cubic Ca6ZrSe8 (210) [Fm-3m], outermost layer Se, subsurface 2 Ca (out of Ca2ZrSe2), Se, Ca2Se2 (out of Ca4Se2) and Se, from the bulk band edges
functional: r²SCAN+rVV10
ionization potential (IP): 5.10 eV

chalcopyrite BeGeAs2 (110), outermost layer As, subsurface BeGe, from the bulk band edges
functional: DFT (r2SCAN)
ionization potential (IP): 5.18 eV

α-SrTa2O6 (100), outermost layer 2 O, subsurface Sr, from the bulk band edges
functional: hybrid DFT (HSE06)
ionization potential (IP): 7.71 eV

rhombohedral AgInS2 (10-11) [R-3m], outermost layer half a plane of Ag, subsurface S, from the bulk band edges
functional: DFT (r2SCAN)
ionization potential (IP): 5.69 eV

Sr2FeSbO6 [I4/m], (001) surface, ending in FeSbO4 over Sr2O2, from the bulk band edges
functional: r²SCAN+U
ionization potential (IP): 5.94 eV

monoclinic CsSbS2 (100) [P2_1/c], outermost layer Sb, subsurface S, from the bulk band edges
functional: r²SCAN+rVV10
ionization potential (IP): 4.81 eV

LuBiO4 [C2/c], (010) surface, ending in 2 O over Lu, from the bulk band edges
functional: hybrid DFT (HSE06)
ionization potential (IP): 8.62 eV

orthorhombic Zn2InTaN4 (010) [Pmn2_1], outermost layer Zn2N2, subsurface InTaN, from the bulk band edges
functional: DFT (r2SCAN)
ionization potential (IP): 5.89 eV

antifluorite Mg2Si (110), outermost layer half a plane of Mg2Si, subsurface Mg2Si, from the bulk band edges
functional: hybrid DFT (HSE06)
ionization potential (IP): 3.91 eV

NaCdSb [Pnma], (101) surface, ending in NaSb over Na, from the bulk band edges
functional: r²SCAN+rVV10
ionization potential (IP): 3.62 eV

monoclinic Fe2(SeO4)3 (001) [P2_1/c], outermost layer O, subsurface O and 2 O, from the bulk band edges
functional: r²SCAN+U
ionization potential (IP): 9.02 eV

trigonal SbB2O4F (11-20) [P3_2], outermost layer F, subsurface half a plane of O, B, BO, Sb, OF, SbB (out of SbB2), O, O, O (out of OF) and 2 O, from the bulk band edges
functional: DFT (r2SCAN)
ionization potential (IP): 7.58 eV

tetragonal Ba2YFe3O8 (102) [P4/mmm], outermost layer half a plane of FeO, subsurface Ba, from the bulk band edges
functional: hybrid DFT (HSE06)
ionization potential (IP): 5.10 eV

Ag2InGaSe4 [I-4], (102) surface, ending in Se over Ag2InGaSe2, from the bulk band edges
functional: r²SCAN+rVV10
ionization potential (IP): 5.68 eV

monoclinic CsHSO4 (100), outermost layer O, subsurface O and Cs, from the bulk band edges
functional: DFT (r2SCAN)
ionization potential (IP): 7.26 eV

CaFe2O4-type SrSc2O4 (101), outermost layer half a plane of O, subsurface Sc, from the bulk band edges
functional: hybrid DFT (HSE06)
ionization potential (IP): 6.90 eV

rhombohedral SrCo(SeO4)2 (10-14) [R-3], outermost layer O, subsurface O and O, from the bulk band edges
functional: r²SCAN+U
ionization potential (IP): 7.46 eV

triclinic C10H18Cu2N4O10 (01-1) [P-1], outermost layer H, subsurface H, half a plane of H and N, from the bulk band edges
functional: r²SCAN+rVV10
ionization potential (IP): 5.04 eV

Cu2CdGeTe2Se2 [C2], (11-1) surface, ending in CuTe over CuSe, from the bulk band edges
functional: r²SCAN+rVV10
ionization potential (IP): 5.28 eV

rhombohedral MnPtF6 (0001) [R-3], outermost layer half a plane of Mn, subsurface 3 F, from the bulk band edges
functional: r²SCAN+U
ionization potential (IP): 8.63 eV

monoclinic La4N2Se2S (20-1) [C2/m], outermost layer half a plane of S, subsurface La, from the bulk band edges
functional: DFT (r2SCAN)
ionization potential (IP): 4.75 eV

hexagonal HfS2 (0001) [P6_3/mmc], outermost layer S, subsurface Hf, from the bulk band edges
functional: r²SCAN+rVV10
ionization potential (IP): 6.65 eV

Sm3MnGaS7 [P63], (10-10) surface, ending in half a plane of Mn over 2 S, from the bulk band edges
functional: DFT (r2SCAN)
remark: 4f levels left out
ionization potential (IP): 4.96 eV

orthorhombic K3AsS4 (011) [Pnma], outermost layer S, subsurface KS, from the bulk band edges
functional: r²SCAN+rVV10
ionization potential (IP): 5.35 eV